1T-HfS2 (P-3m1, trigonal), uniaxially strained by +1% along [0001] | vdW-DF-C09 | electron band mass: 0.51 m_0
BaSrScNbO6 (R3, rhombohedral) | revTPSS (remark: doubtful) | harmonic mean of the directional hole effective masses: 2.498 m_0
Ni2CuSn (F-43m, cubic) | DFT-LDA (remark: doubtful: it includes the strain energy of another functional's geometry) | enthalpy of formation: -0.08 eV/atom
Nb4GaC2 (R-3m) | GGA-PBEsol | bulk elastic modulus: 204 GPa
Cs2AlGaS4 (C2) | HSE | theoretical E_gap: 4.27 eV
PtCu2Al (P4/mmm, tetragonal) | MACE-MPA-0 (machine-learned potential) | minimum optical phonon frequency ω_min at the Γ point (imaginary modes negative): 111.3 1/cm
As2S2Se (R3m, rhombohedral), (0001) biaxial strain, ε = -0.5% | r2SCAN+D3(BJ) | strain energy: 0.539 meV atom⁻¹ | mean biaxial stress (tension positive): -0.772 GPa
TiVPtS6 (Cm, monoclinic) | vdW-DF-cx | magnetic moment: 0.11 μ_B/atom
ordered Sn2Ge0.5Si0.5C (Pm, monoclinic), at p = 4 GPa | r²SCAN | cell volume per atom: 21.1 A^3/atom
ordered In0.125Ga0.625Al0.25As (C2, monoclinic) | GGA-PBEsol | electron band mass: 0.04 m_0
KC2N2I (C2/m), +1% uniaxial strain along [010] | PET-OMat-S+D3(BJ) (machine-learned potential) | cell volume per atom: 24.5 A^3/atom
RbAuF4 (P4/mmm), on the lattice of CsAuF4 | DFT-LDA | DOS within ~0.2 eV of E_F: 0.158 states/eV per atom
ordered InP0.5As0.5 (Pm, monoclinic), (001) biaxial strain, ε = +2.4% | GGA-PBEsol | strain energy: 10.47 meV atom⁻¹ | mean biaxial stress (tension positive): 2.647 GPa
MnSe (P63/mmc, hexagonal) | GGA-PBEsol (remark: not the ground state) | bulk elastic modulus: 48 GPa
Be2Ge2P3Sb (C2) | r²SCAN | enthalpy of formation: -0.20 eV/atom
Tl2SiS3 (C2/m, monoclinic) | SG4 | cell volume per atom: 25.5 A^3/atom